Simulation summary

[HSE06] VCrCl₄I₂ (C2/m) (remark: not the ground state; doubtful: it includes the strain energy of another functional's geometry): mixing enthalpy with respect to Cmcm VCl₂I and Cmcm CrCl₂I = -1.544 meV/atom